Simulation summary

[r2SCAN, of the electrons alone, at long wavelengths] SnZnNa2O4 [P2/m, monoclinic]: index of refraction = 1.859, birefringence = 0.203
[r2SCAN, of the electrons alone, at long wavelengths] perovskite InLaO3: index of refraction = 2.120, birefringence = 0.034